First-principles data

- ScYN2 (space group C2/m), (010) surface, 14.9 Å slab: DFT-PBEsol E_vac − E_CBM 2.96 eV